{"formula": "noncrystalline SiO₂ surface with 4.1 OH per 100 Å²", "case": "etch step (*O)2Si(OH)2 + H2O(g) + NH3(g) → (*O)Si(OH)3 + *OH + NH3(g) (H2O breaking the Si-O back bond, with NH3 as the proton's relay; once the site has reacted with 1 H2O), reacting Si initially has O nearest neighbors at 1.61, 1.63, 1.63 and 1.63 Å and loses its bond to the one at 1.63 Å, 1.45 nm² cell", "xc": "r2SCAN+rVV10", "remark": "one patch of a glass that a learned potential made; one site of one small amorphous model; the surface is metastable, as it has a lower form", "ZPE correction to Ea (adsorbed state → TS) [eV]": -0.02, "vibrational zero-point correction to the saddle-point energy relative to the infinitely separated reactants [eV]": 0.17, "zero-point energy correction to the co-adsorption energy of the two reactant molecules [eV]": 0.19, "ΔE_ZPE (separated reactants → separated products) [eV]": 0.07}